compound, space group, system, theory, remark, result
rhombohedral C2Ta2V, "R-3m, rhombohedral", -, r2SCAN+D3(BJ), -, density of states within about 0.2 eV of the Fermi energy 0.358 states/eV per atom
cubic CdLa3O, "Pm-3m, cubic", -1% [110] uniaxial strain, DFT (r2SCAN), doubtful, density of states within about 0.2 eV of the Fermi energy 0.619 states/eV per atom
tetragonal Ba2MgSr, "P4/mmm, tetragonal", fixed Ba2SrZn cell, DFT (PBEsol), -, density of states within about 0.2 eV of the Fermi energy 1.276 states/eV per atom; free-carrier plasma energy averaged over all directions 2.658 eV; basal-plane Drude plasma energy ħω_p 2.990 eV; ωp ∥ c 1.821 eV; directionally averaged resistivity–mean free path product 22.62 10⁻¹⁶ Ω m²; resistivity–mean free path product in the basal plane 18.09 10⁻¹⁶ Ω m²
rhombohedral MgN2Si, "R-3m, rhombohedral", -, revTPSS, -, density of states within about 0.2 eV of the Fermi energy 0.071 states/eV per atom
Y2RuPdZn, Imm2, on the lattice of Y2RuNiZn, optB88-vdW, -, density of states within about 0.2 eV of the Fermi energy 0.576 states/eV per atom
cubic Ti3Zn, "Pm-3n, cubic", -, DFT (PBEsol), -, density of states within about 0.2 eV of the Fermi energy 1.013 states/eV per atom; VRH shear modulus G 71.09 GPa; Young's modulus (Voigt–Reuss–Hill average) 178.8 GPa; elastic stiffness c11 238.6 GPa; elastic stiffness c12 65.26 GPa; elastic stiffness c44 62.25 GPa
hexagonal ordered Nb2Si0.5Ge0.5C, "P-6m2, hexagonal", -, DFT (r2SCAN), -, density of states within about 0.2 eV of the Fermi energy 0.342 states/eV per atom
LaCuSb, P63/mmc, -, hybrid DFT (HSE06), -, density of states within about 0.2 eV of the Fermi energy 0.722 states/eV per atom
tetragonal CuLaTe, "P4/nmm, tetragonal", fixed LaAuTe cell, PBEsol+D3(BJ), -, density of states within about 0.2 eV of the Fermi energy 0.189 states/eV per atom
hexagonal Ge2Ir6Si, "P-6, hexagonal", -, hybrid DFT (HSE06), -, density of states within about 0.2 eV of the Fermi energy 0.536 states/eV per atom
hexagonal AuCu5, "P-62m, hexagonal", -, SCAN, -, density of states within about 0.2 eV of the Fermi energy 0.312 states/eV per atom
RuPt2, Immm, -, r2SCAN+rVV10, -, density of states within about 0.2 eV of the Fermi energy 1.470 states/eV per atom; average Fermi velocity 3.640 10⁵ m/s